First-principles data

Formula, Space group, Case, Functional, Remark, Result
Cd2STe, P3m1, -, Stillinger-Weber (force field), -, V/N 29 A^3/atom
SrCeO3, P3m1, "neutral O vacancy (9-fold site), 45-atom cell, from the pure elements", PBE, -, formation energy 3.6 eV
Ga₆SeS₅, -, sheet, SCAN, doubtful, IP 6.5 eV
Ba₂LaCu₂TaO₈, "P4/mmm, No. 123", "neutral Ba vacancy, 28-atom cell, μi = μi(pure element)", PBE, doubtful: it includes the strain energy of another functional's geometry, formation energy 7.7 eV
1T-PtSe₂, -, "sheet, layer count 2", PBE, -, electron affinity (EA) 4.4 eV
bromellite (BeO), -, "Li-for-Be substitution, 12.5% Li-doped, under +2.4% (0001) epitaxial strain", MS2, -, total spin magnetic moment of the cell 1 μ_B; highest spin magnetic moment among all atomic sites 0.165 μ_B
(112̄0)-oriented LiGaAsI surface, "R3m, No. 160", 6.2 Å thick film, PBE, -, IP 5.0 eV
ZrS (zirconium sulfide), "P6₃/mmc, No. 194", -, PET-OMat-S (machine-learned potential), -, E_f -1.6 eV/atom